cubic Cu (space group Fm-3m), stretched along [100] with all other stress components relaxed to a constant 8 GPa hydrostatic pressure, stress and strain in excess of their hydrostatic values / DFT (r2SCAN) (remark: past the first instability in r2SCAN) / d(Cu–Cu) (most elongated Cu–Cu bond, tensile strain ε = 25%): 2.756 Å / d(Cu–Cu) (most elongated Cu–Cu bond, tensile strain ε = 27.5%): 2.788 Å / d(Cu–Cu) (most elongated Cu–Cu bond, tensile strain ε = 30%): 2.821 Å / d(Cu–Cu) (most elongated Cu–Cu bond, tensile strain ε = 32.5%): 2.855 Å / d(Cu–Cu) (most elongated Cu–Cu bond, tensile strain ε = 35%): 2.890 Å / d(Cu–Cu) (most elongated Cu–Cu bond, tensile strain ε = 37.5%): 2.924 Å